Task: estimate the PBEsol ΔSCF on r²SCAN+rVV10 geometries result for an F atom (bonded to Ti of the surface; accepting an H bond from N; one of 2 alike) of reacted F2 (split into 2 × F (on Ti)) on NH/TiN(111) (1 ML, bulk-continuation N sites) (coverage = 1.08/nm2) (remark: not checked against measurements; an idealized termination; other products may be lower).
Answer: F 1s XPS BE shift (ref. F bonded to F in F$_2$ gas, adsorbate-free surface WF added) -10.45 eV

Q: What does HSE06 ΔSCF on r²SCAN+rVV10 geometries give for an F atom (bonded to Hf; accepting an H bond from O; one of 2 alike) of intact adsorbed HfF4 on amorphous Si$_2$N$_2$O with surface densities of 1.7 NH$_2$, 3.4 OH and 3.4 NH per nm² (coverage = 0.85/nm2) (remark: not checked against measurements; one small patch, and a learned potential made the glass; the surface is metastable, as it has a lower form)?
A: The F 1s core-level shift (CLS) from the line of F bound to Hf in gas-phase HfF$_4$ is -2.82 eV.

Task: estimate the r²SCAN ΔSCF on r²SCAN+rVV10 geometries result for an F atom (bonded to 2 Hf of the surface) of the adsorbed product of the step WF6 → WF5* + F* on bare monoclinic HfO2(-111) (coverage 0.76 per nm²) (remark: not checked against measurements; the product may have lower forms).
Answer: F 1s core-level shift (CLS) from the line of F bound to W in gas-phase WF$_6$ -4.00 eV, ΔBE_initial(F 1s) vs. F bonded to W in WF$_6$(g) -2.65 eV and final-state contribution to the F 1s core-level shift relative to F bonded to W in gas-phase WF$_6$ -1.35 eV

Q: What does r²SCAN ΔSCF on r²SCAN+rVV10 geometries give for an F atom (bonded to C, and to Ti of the surface) of intact adsorbed CF3 on bare C54-TiSi2(001) (coverage 0.64 per nm²) (remark: not checked against measurements; the thin slab distorts; the surface is metastable, as it has a lower form)?
A: The F 1s BE shift (after adding the work function of the surface without adsorbates, reference: F attached to H in HF vapor) is -3.26 eV, the F 1s BE shift, initial-state part (adsorbate-free surface WF added, reference: F bonded to H in gas-phase HF) is 1.45 eV and the electronic relaxation part of the work-function-corrected fluorine 1s XPS shift vs. F attached to H in HF vapour (Φ of the adsorbate-free surface added) is -4.71 eV.

Q: What does r²SCAN ΔSCF on r²SCAN+rVV10 geometries give for an F atom (in C5HF6O2; bonded to C; one of 6 alike) of reacted hexafluoroacetylacetone (enol) (split into C5HF6O2 (on N and Si) and H (on N)) on beta-Si$_3$N$_4$ (0001) (clean surface) (coverage = 0.67/nm2) (remark: not checked against measurements; the surface is metastable, as it has a lower form; other products may be lower)?
A: The core-level F 1s binding-energy shift relative to F bonded to C in gaseous Hhfac, a mean over 6 such atoms is -1.41 eV, the initial-state part of the F 1s shift (relative to F bonded to C in gaseous Hhfac, a mean over 6 such atoms) is -0.33 eV and the final-state (screening) part of the F 1s shift (relative to F bonded to C in gaseous Hhfac, a mean over 6 such atoms) is -1.08 eV.

Task: estimate the HSE06 ΔSCF on r²SCAN+rVV10 geometries result for an F atom (bonded to C; F-C 1.31 Å; one of 2 alike) of intact adsorbed hexafluorobutadiene on clean MgO(100) slab (coverage = 0.71/nm2) (remark: not checked against measurements; at best metastable, as a reacted form is lower).
Answer: ΔE$_B$(F 1s) relative to gas-phase C$_4$F$_6$, F bonded to C at 1.31 Å -2.06 eV

Task: estimate the PBEsol ΔSCF on r²SCAN+rVV10 geometries result for an F atom (in C5HF6O2, which has no bond to the surface; bonded to C; one of 6 alike) of reacted hexafluoroacetylacetone (enol) (split into C5HF6O2 (with no bond to the surface) and H (on N)) on AlN(0001) slab with a mixed top termination of 75% Al–NH$_2$ and 25% Al–NH$_3$ (coverage = 1.00/nm2) (remark: not checked against measurements; the slab has an unscreened polarization field; other products may be lower).
Answer: core-level F 1s binding-energy shift relative to F bonded to C in gaseous Hhfac, a mean over 6 such atoms -2.61 eV